Cu2Mg2Ba in I4/mmm, no. 139 was studied in optB88-vdW, where its N(E) within ~0.2 eV of EF equals 0.537 states/eV per atom.
Within DFT-LDA, AlGa2PSb2 in I-4m2 is found to have a stiffness matrix element C13 of 46.05 GPa, a stiffness matrix element C33 of 102.0 GPa, a stiffness matrix element C44 of 46.13 GPa, a ν_VRH of 0.254, an empirically predicted hardness HV of 5.681 GPa and a longitudinal wave velocity of the polycrystalline aggregate of 4.846 km s⁻¹.
Within DFT (PBEsol), Ge2BiSbS5 in Cm, no. 8 is found to have a ΔHf of -0.28 eV/atom.
Within DFT-LDA, Mg3CaSe4 in Cm, no. 8 (-3.6% uniaxial strain along [010]) is found to have a calculated Eg^dir of 2.301 eV.
AlCdSbSe in R3m, no. 160 (-3.6% biaxial strain in the (0001) plane) was studied in r2SCAN meta-GGA, where its perpendicular strain ε⊥ along the (0001) normal equals 2.394 %.
Within MACE-MPA-0 (machine-learned potential), Ga2Na2O2SSe in Pm, no. 6 (+2% biaxial strain in the (001) plane) is found to have a mean atomic volume of 20.3 Å³ per atom.
Within r2SCAN meta-GGA, Ti2Co in I4/mmm (at 4 GPa) is found to have a min. optical phonon freq. at Γ (imag. as negative) of 218.6 cm^-1.
Within PET-OMat-S+D3(BJ) (machine-learned potential), BaNa4As2 in R-3m, no. 166 is found to have an incompressibility of 29 GPa.
Within r2SCAN meta-GGA, Tl2AgKO2 in Cm, no. 8 is found to have a mean atomic volume of 22.0 Å³ per atom.
Within DFT-LDA, AuK3CsCl3 in Pm-3m, no. 221 (+3% biaxial strain in the (111) plane) is found to have a mean atomic volume of 33.1 Å³ per atom.
Y6Sb3Te2Se in C2/m was studied in MACE-MPA-0 (machine-learned potential), where its incompressibility equals 60 GPa.
GaAl2InBAs5 in Cm, no. 8 (+2% biaxial strain in the (001) plane) was studied in MACE-MPA-0 (machine-learned potential), where its mean atomic volume equals 23.0 Å³ per atom.
CoTiS2 in P-31m, no. 162 was studied in PBEsol+DMFT, where its largest long-lived d-shell local moment in the paramagnetic state equals 1.754 μ_B and its largest instantaneous d-shell moment m_inst equals 1.909 μ_B.
GaIn5As6 in C222, no. 21 was studied in DFT-LDA, where its calculated energy gap equals 0.00 eV.
CdNaPO4 in I-4, no. 82 was studied in r2SCAN meta-GGA (remark: doubtful), where its reciprocal of the direction-averaged inverse hole effective mass equals 4.669 m_e.
Within optB86b-vdW, Nb3WC3 in R3m, no. 160 is found to have a ΔHf of -0.48 eV/atom.
Zn3Co6SiGe2 in Cmmm, no. 65 was studied in r2SCAN meta-GGA, where its crystal density equals 8.896 g/cm^3, its mean NN distance equals 2.401 Å, its lattice constant a equals 3.974 Å, its unit-cell edge length b equals 11.95 Å, its cell parameter along the c axis equals 5.688 Å and its average nearest-neighbor distance around Si (CN = 8) equals 2.372 Å.
SnSi3C2Ge2 in Pmm2, no. 25 was studied in SOGGA, where its calculated energy gap equals 0.00 eV.
AlGa4BN6 in R3, no. 146 (+1% uniaxial strain along [0001]) was studied in DD-r2SCANH, where its calculated energy gap equals 4.56 eV.
AgSr2As in Fm-3m, no. 225 was studied in PET-MAD-S 1.6 (machine-learned potential) (remark: without LO-TO splitting), where its highest Γ-point phonon frequency equals 119 cm^-1.
Sn3Se4Te2 in P-3m1 was studied in SCAN+rVV10, where its mean atomic volume equals 28.3 Å³ per atom.
Within DFT (PBEsol), RbCsGeF4Br2 in I-4m2, no. 119 is found to have a ΔHf of -2.27 eV/atom.
Within DFT (PBEsol), In4SiGe3O14 in P1, no. 1 is found to have a Hill shear modulus of 51.28 GPa, a Young's modulus (Voigt–Reuss–Hill average) of 135.8 GPa, a highest Γ-point phonon frequency of the simulation cell of 1086 cm^-1, a ν_VRH of 0.324, a longitudinal wave velocity of the polycrystalline aggregate of 5.955 km s⁻¹ and a S-wave velocity of the polycrystalline material of 3.037 km s⁻¹.
MoNbTaP3 in R3, no. 146 was studied in HSE06 hybrid DFT (remark: without LO-TO splitting), where its highest Γ-point phonon frequency equals 404 cm^-1.